Calculations on ordered Ge$_{0.5}$Si$_{2.5}$N$_{4}$ [No. 82] (biaxial ε$_{∥}$ = +1.5%, (100) plane) with PBE yield a volume per atom of 10.2 Å³/atom.